Calculated properties

Compound  System  Functional  Remark  Result
parallel bilayer of CdI2-type ZnCl2 on GaS in AbbA CaB stacking  stacking listed bottom to top, anions in uppercase, layers strained to a common in-plane lattice constant  r2SCAN+rVV10  not checked against measurements; rough, as the fitted sliding curve is poor  rigid-layer shear (C) mode frequency 16.3 cm^-1
bilayer of H-MoSeTe (Se-Mo-Te from the bottom) on H-MoSeTe (Te-Mo-Se from the bottom) in AbA BaB stacking  site order: bottom to top, uppercase = anion  rev-vdW-DF2  not checked against measurements  rigid-layer shear (C) mode frequency 15.6 cm^-1; rigid-layer LBM frequency 29.5 cm^-1